Calculated properties

| compound | case | method | remark | d_min(Cl–F) [Å] | length of the longest chlorine–fluorine bond [Å] | chlorine–oxygen bond distance to the surface [Å] | height along the surface normal, measured from the adsorbate-free slab's topmost heavy atom [Å] |
|---|---|---|---|---|---|---|---|
| clean (-111)-oriented monoclinic HfO₂ surface | Cl atom (bonded to 3 F, and to O of the surface) of intact adsorbed ClF3, θ = 0.76 nm⁻² | r2SCAN+rVV10 | at best metastable, as a reacted form is lower | 1.73 | 1.93 | 1.91 | 1.4 |